Calculated properties

| Compound | Symmetry | Case | Method | Remark | Result |
|---|---|---|---|---|---|
| Hf0.5Zr0.5O2, o-phase, Pbca, antipolar | - | Hf16Zr16O64 SQS supercell, one configuration, matched to the polar phase's (011) plane at +2% biaxial strain, own lowest-energy orientation | LDA | not checked against measurements | calculated bandgap 3.89 eV |
| Si2H6* dissociation to 2 SiH3* on CoSi(100) (mixed Co/Si termination) with a CO coverage of 3.4 nm⁻² | - | 1.17 nm² of surface per periodic cell | rev-vdW-DF2 | - | breaking Si–Si bond length in the transition state 3.43 Å; ν_imag of the transition state (magnitude, slab frozen) 151 cm^-1; Q_ads^TS (Bader, net) 0.30 e; ZPE(TS) − ZPE(reactant state) 0.01 eV |
| amorphous 1:1:2 indium-gallium-zinc oxide | - | Zn atom (bonded to 4 O; 3.52 Å from the defect) at an O vacancy (charge 0; the missing O was bonded to 1 In, 1 Ga and 2 Zn; nearest metals Zn at 1.8 Å, In at 1.9 Å, Zn at 1.9 Å, Ga at 2.5 Å and Zn at 3.4 Å) | r2SCAN | not checked against measurements; a learned potential made the glass; with the core hole its sign may differ | initial-state contribution to the Zn 1s binding energy shift from the average over Zn atoms in the defect-free film -0.10 eV; Zn 1s BE shift (initial state only, same atom, defective minus pristine) 0.06 eV |
| the transition state of the gas-phase silylation Ti(N(CH3)2)2Cl2 + Si2H6 → Ti(N(CH3)2)(SiH3)Cl2 + SiH3N(CH3)2 | - | singlet path | ωB97X-D3(BJ) | - | bond-forming Si···N distance 1.93 Å; Mayer bond order of the developing silicon–nitrogen bond 0.63 |
| near-interface Ge vacancy in GeO2/Ge(001) | - | 0.9 Å into the Ge from interface 1, at a site bonded to 2 Ge + 2 O | HSE06 | one site in one model | net spin moment of the cell at charge -2 0.00 μ_B; minimum cross-vacancy O-Ge distance, q = -2 1.78 Å |
| tin substituting for zinc together with added hydrogen near the amorphous Al2O3/amorphous InGaZn4O7 interface | - | at a depth of 2.3 Å in amorphous InGaZn4O7 from interface 1 | HSE06 | one site in one model; its depth differs with its charge; not checked against measurements | energy required to remove the H atom to a free atom, with the Fermi level at the VBM of amorphous InGaZn4O7 4.69 eV; binding energy Eb referenced to an isolated H atom, positive for a bound state, for the Fermi level at the middle of the amorphous InGaZn4O7 band gap 3.45 eV; binding energy of H relative to a free H atom (positive if bound), Fermi level at the CBM of amorphous InGaZn4O7 2.22 eV |
| free-standing (001) slab of polar orthorhombic (Pca21) Hf0.5Zr0.5O2 with 6 cation layers | - | polar axis c, Hf and Zr in alternating planes, 1×2 cell, with 2 OH⁻ on the positive face and 2 H⁺ on the negative face, doped with 2 Ga for Hf and 1 O vacancy per 53 Å² cell, dopants in the outermost cation layer at the positive face | one-shot HSE06 on r2SCAN+rVV10 orbitals and geometries | the same calculation in r2SCAN+rVV10 missed its lab check; the doped film is only metastable with the dopants in the middle; includes a lasting rearrangement of the host with the dopants in the middle; includes a rearrangement of a face with the dopants in the middle | Ga segregation energy relative to the film centre, negative when favourable -0.534 eV per Ga |
| otherwise clean Ge(001)-2×1 | - | reaction Si2H5* → SiH(SiH3)* + H* (decomposition of an adsorbed fragment; the group's H moves to a surface Ge atom that is bonded to its site, and its Si atom bonds to a surface Ge atom that is bonded to its site) at neighbouring atoms of two dimers in one row (Ge-Si2H5 and Ge-H), 2.56 nm² cell | transition-state theory on HSE06-D3(BJ)//r2SCAN+rVV10 | r2SCAN+rVV10 missed its lab check on barriers; a state with two lone dangling bonds may have a lower, spin-polarized form | lg(k/s⁻¹), path start → TS, at 300 °C 7.1; lg(k/s⁻¹), path start → TS, at 400 °C 8.0; lg(k/s⁻¹), path start → TS, at 500 °C 8.7 |
| iPrOH adsorbed on bare Cu(100) | - | coverage 0.99 per nm², intact | rev-vdW-DF2 | - | shortest bond length between an O atom of the adsorbate and an Cu atom of the surface 2.29 Å |
| zinc-blende gallium arsenide | - | W interstitial (W(i)), total spin moment of 2 μB in the +2 charge state and 1 μB in the +1 charge state | HISS | such barriers missed their lab check, and real ones can be far lower | Marcus-theory energy barrier to electron capture, initial charge +2 1.02 eV; nonradiative hole capture barrier in the Marcus approximation, charge state +1 before capture 0.30 eV |
| reaction of GaH(C2H5)2 with H2 to form GaH2(C2H5) and C2H6 in the gas phase | - | - | PBE0-D3(BJ)//ωB97X-D3(BJ) | the same calculation in ωB97M-V missed its lab check on activation energies | enthalpy barrier at 298 K with respect to the free reactants on the singlet potential energy surface 109.5 kJ mol⁻¹ |
| baddeleyite-type hafnium oxide | - | N-N pair (NO–NO), 3-fold Hf-coordinated O site (mean distance 2.08 Å) and 3-fold Hf-coordinated O site (mean distance 2.08 Å), total magnetic moment 2 μB for q = +2 and 1 μB for q = +1 | HISS | the spin is unsure; this method missed its lab check | double donor level (2+/1+) above Ev 3.09 eV; double donor level (2+/1+) below Ec 3.48 eV |
| tungsten disilicide | I4/mmm, No. 139 | C interstitial (C(i)), alternative low-energy configuration, C coordinated to 2 W and 4 Si, 1.61 Å from the closest W site of the defect-free lattice | RPBE on rescaled r2SCAN geometries | not checked against measurements | relative energy E_rel with respect to the site most favoured by r2SCAN (C with 3 Si and 2 W neighbours, no zero-point correction) 0.05 eV |
| H3PO4-assisted hydrolysis of the Si–N bond in the SiCN cluster model SiF3-NHCH3 in aqueous solution | - | with 3 extra explicit water molecules and 1 M etchant, via an associative route | ωB97M-V/SMD//B3LYP-D4 | this method missed its lab check | ΔGRC relative to isolated reactants (T = 25 °C) 29.7 kJ mol⁻¹; Gibbs free energy of the first intermediate (adduct) relative to the separated reactants at 25 °C 6.9 kJ mol⁻¹; Gibbs free energy of TS2 (2 H transfers) relative to the separated reactants at 25 °C 21.9 kJ mol⁻¹; relative Gibbs energy of the adduct INT2 (25 °C, separated reactants as zero) -48.6 kJ mol⁻¹; Gibbs free energy of TS3 (Si-O bond formation) relative to the separated reactants at 25 °C -29.7 kJ mol⁻¹; relative Gibbs energy of intermediate 3 (adduct, 25 °C, separated reactants = 0) -67.3 kJ mol⁻¹ |
| antipolar orthorhombic (Pbca) HfO2 doped with 6.25 cat.% Ti | - | Hf30Ti2O64 SQS supercell, one configuration, matched to the polar phase's (001) plane at +2% biaxial strain, own lowest-energy orientation | r2SCAN+rVV10 | not checked against measurements | short lattice constant of the pseudocubic cell 4.898 Å; intermediate pseudocubic lattice parameter 5.098 Å; longest pseudocubic lattice parameter 5.326 Å |
| gaseous SbMe(OiPr) | - | name: isopropoxo(methyl)antimony | ωB97M-V//ωB97X-D3(BJ) | not checked against measurements | electron affinity (adiabatic) 1.03 eV |
| c-silicon | - | Mn-Au pair (Mn(i)–Au(Si)), lowest-energy structure taken separately for each charge | HSE06 | - | donor level (1+/0) above Ev 0.48 eV; pressure coefficient of ε(+1/0) − EV 1 meV/GPa; d(EC − ET)/dp, +1/0 level -18 meV/GPa |
| •C≡Si_3 centre near the polar-face 4H-SiC/SiO2 interface | - | 0.8 Å into the 4H-SiC from interface 2, the C face, (000-1), of 4H-SiC against SiO2, total charge 0, reaction: C• + H2S → C-SH + H | HSE06 + transition-state theory with a kT/h prefactor | one path at one site in one model; the bonds that change differ from those named; not checked against measurements | log10 of the ZPE-corrected forward rate constant in s⁻¹ at 125 °C -11.7; log10 of the ZPE-corrected forward rate constant in s⁻¹ at 400 °C -1.4 |
| near-interface Si vacancy in HfSiO4/Si(001) | - | 3.1 Å deep in Si, interface 1, top HfSiO4/Si(001) interface | r2SCAN | one site in one model; shallow levels aren't counted; includes a wider rearrangement of the stack; the defect moves or rebonds away from this site | defect charge stable across the Si bandgap 0.00 e |
| reaction Ru(EtCp)(dmpd)* → Ru(dmpd)* + (EtCp)* on Ru(10-15) precovered with 1.2 dmpd per nm² | - | 1.69 nm² cell, dmpd: 2,4-dimethylpentadienyl | harmonic transition-state theory on RPBE//rev-vdW-DF2 | the barrier may be far too high, as the path may not begin at the reactant's lowest pose; may be too fast, as any rise to the separated fragments isn't counted | log10 of the reactive sticking coefficient at 300 °C, neglecting site blocking by the layer -29.6 |
| vacancy-compensated 12.5 cation% Y-doped HfO2 in the polar Pca21 structure (3.12% of O sites vacant, dopants grouped on neighbouring cation sites) | - | free of stress, Hf28Y4O62 per cell, coherent 180° polarization switching through the tetragonal (t) phase | r2SCAN | the same calculation in r2SCAN+rVV10 missed its lab check; real films switch at far lower fields | Ec,int from the path's maximum slope, forward direction 15.6 MV/cm; intrinsic coercive field from the maximum slope of the switching path, backward 6.7 MV/cm |
| In-Ga-O in the amorphous phase (In:Ga at. ratio 2:1) | - | Ga atom (bonded to 4 O; 2.94 Å from the defect) at an O vacancy holding one H (charge -1; as H on metal; the missing O was bonded to 4 In; nearest metals In at 2.1 Å, In at 2.2 Å, In at 2.3 Å, In at 2.4 Å and Ga at 2.7 Å) | LAK on r2SCAN geometries | such values missed their lab check; a learned potential made the glass; it may ionize in a larger cell; metals trap two of the electrons, and in HSE06 such forms are almost never as stable as charge +1 | quadrupole interaction constant C_Q of the ⁷¹Ga nucleus 21.2 MHz |
| α-quartz silica | P3221, No. 154 | vacancy-Ge pair (VO–GeSi), total spin moment of 1 μB in the -1 charge state and 0 μB in the -2 charge state | r2SCAN | the same atoms are lower as another defect; this method missed its lab check | double acceptor level (1-/2-) above Ev 6.42 eV; double acceptor level (1-/2-) below Ec 0.18 eV |
| HZO | Pc, No. 7 | H-Al pair (H(i)–Al(Hf)), polar orthorhombic phase, Hf and Zr in alternate (001) planes, charge -1, spin 1/2, about C1 symmetry, nucleus: Zr with 7 O at 2.04 to 2.31 Å, 3.55 Å from the atom with the most spin | HSE06 | this charge is never the stable one | N↑ − N↓ in the atom's Voronoi cell 0.006 electrons; s-projected spin magnetization within the atom's PAW sphere 0.002 electrons; d-projected spin magnetization within the atom's PAW sphere 0.004 electrons |
| amorphous 1:4:1 indium-gallium-zinc oxide | - | O atom (bonded to 2 Ga and 1 Zn at 1.84 to 1.94 Å), non-defective cell, melt-quench realization 8 | r2SCAN | such values missed their lab check; a learned potential made the glass | ¹⁷O quadrupolar coupling constant C_Q 5.37 MHz; electric field gradient asymmetry parameter 0.48 |
| reaction of WOCl4 with CH3CH2OH to form WO(CH3CH2O)Cl3 and HCl in the gas phase | - | - | CCSD(T)//ωB97X-D3(BJ) | the same calculation in ωB97M-V missed its lab check on activation energies; its basis overbinds saddles with such heavy atoms, so the barrier is probably too low | enthalpy barrier at 298 K with respect to the free reactants on the singlet potential energy surface -14.1 kJ mol⁻¹ |
| H at an O vacancy site in amorphous Sn Zn oxide with Sn and Zn in the atomic ratio 1:1 | - | charge -1, H coordinated by Sn at 1.81 Å and Zn at 2.04 Å, nearest-neighbour O of H at 2.54 Å | r2SCAN | a learned potential made the glass; this method's wavenumbers just missed their lab check | maximum harmonic vibrational wavenumber of H 1526 cm^-1; net charge on H by Bader partitioning -0.44 e |
| In-Ga-O in the amorphous phase (In:Ga at. ratio 1:5) | - | O atom (bonded to 1 In and 3 Ga; 2.75 Å from the defect) at interstitial H (charge -1; as H on metal; nearest metals Ga at 1.5 Å, Ga at 2.7 Å, Ga at 2.8 Å, Ga at 2.9 Å and Ga at 3.1 Å) | HSE06 on r2SCAN geometries | such values missed their lab check; a learned potential made the glass; usually not the lowest form at this charge | ¹⁷O quadrupolar coupling constant C_Q 3.00 MHz |
| Si0.5Ge0.5(100) with OH on the Si atom and H on the Ge atom of every dimer, alternating sides along the row | - | band of the bend of GeH bonded to Ge and two Si (the lower in wavenumber of 2 such; one mode per cell) at the reacting site after the step O-H* + MoO2Cl2 → O-MoO2Cl* + HCl, cell covering 1.2 square nanometres | r2SCAN+rVV10 | one random arrangement of the alloy; the product may have lower forms | harmonic frequency 552 cm^-1; ν̃_harm with H replaced by ²H 395 cm^-1 |
| monoclinic ZrO2 (P21/c) alloyed with Ca and W at 3.12% and 3.12% of the metal sites, respectively | - | 0 GPa, Zr30CaWO64 quasirandom supercell, single configuration | r2SCAN | not checked against measurements | tr(ε∞)/3 4.88 |
| Al2SiO5 on (0001)-oriented GaN | - | Ga dangling bond (backed by three N) with Si in place of the Ga (charge +1; spin moment 1 μB; 1.0 Å into the GaN from the interface at the Ga face (0001) of GaN; nearest its centre are Si at 0.0 Å, N at 1.8 Å and N at 1.8 Å) in a stack | PBEsol on HSE06 geometries | atoms' shifts narrowly missed their lab check; one small model of the interface | initial-state Ga 2p BE shift due to the defect for the atom with the higher of 2 distinct values 3.2 Å from its center 0.61 eV; defect-induced N 1s core-level binding-energy shift without final-state effects, for an individual atom 3.2 Å from the defect centre 0.42 eV; defect-induced O 1s core-level binding-energy shift without final-state effects, for an individual atom 3.2 Å from the defect centre 0.55 eV; defect-induced O 1s core-level binding-energy shift without final-state effects, for an individual atom 3.6 Å from the defect centre 0.38 eV; defect-induced N 1s core-level binding-energy shift without final-state effects, for an individual atom 3.7 Å from the defect centre 0.40 eV |
| initially bare amorphous InGaZnO4, then modified (O replaced by 2 F: 3.4 per nm²) | - | recoil ejection of ZnF from the surface, kick along the outward normal to the group ZnF as a whole with ligands that it shared with its neighbours, which has 2 Zn-O, 2 Zn-F and 1 F-Ga bonds to the surface and whose Zn lies 1.20 Å below the highest atom, 1.16 nm² cell at 0 K, one trajectory after a recoil of 7.585 eV | r2SCAN molecular dynamics | may be off, as the trajectory didn't conserve energy well; a learned potential made the glass | increase in potential energy at t = 14.04 fs 1.30 eV; increase in potential energy at t = 28.33 fs 2.20 eV; increase in potential energy at t = 44.14 fs 3.06 eV; increase in potential energy at t = 64.76 fs 3.69 eV; increase in potential energy at t = 88.76 fs 4.67 eV; increase in potential energy at t = 115.76 fs 5.31 eV |